Calculated properties

| compound | system | theory | remark | formation energy at the electrode's Fermi level (against hcp Ti and hcp Hf) [eV] |
|---|---|---|---|---|
| Ti_Hf in a stack of (010)-oriented m-HfO$_{2}$ between (001)-oriented TiN electrodes | in monoclinic HfO$_{2}$, 10.6 Å from the outermost electrode layer at interface 1, site with 7 O nearest neighbours, areal density 9.4×10¹³ cm⁻² | LAK | one site in one model; not checked against measurements | 1.11 |